PBEsol gives Ti10Ga3Sb3 (Fmm2) a net spin moment of 0.00 μ_B/atom. HSE06+D3 predicts that elemental phosphorus (P) (P-1, triclinic) has a net spin moment of 0.00 μ_B/atom. rev-vdW-DF2 predicts that Ca₂In₂SeS₄ (P-3m1, trigonal) has a net spin moment of 0.00 μ_B/atom. r2SCAN gives RbAu₄Zn₄ (I4/m, tetragonal) a net spin moment of 0.00 μ_B/atom. r2SCAN+rVV10 predicts that SrAs₂O₆ (P-31m, trigonal) has a net spin moment of 0.00 μ_B/atom. r2SCAN predicts that 1T-palladium diselenide has a net spin moment of 0.00 μ_B/atom. r2SCAN+U predicts that K₂CrOF₅ (Cmcm, orthorhombic) (remark: the magnetic order is undecided) has a net spin moment of 0.00 μ_B/atom. r2SCANh predicts that Cu₂ZnSiSe₃S (Cm, monoclinic) has a net spin moment of 0.00 μ_B/atom.